First-principles data

* In1 Ni3 Sn2 (space group P6/mmm), under biaxial strain of +1.5% in the (0001) plane: vdW-DF-cx volume per atom 17.7 A^3/atom
* F6 Pb1 Ti1 (space group Fm-3m): MACE-MPA-0+D3(BJ) (machine-learned potential) volume per atom 20.8 A^3/atom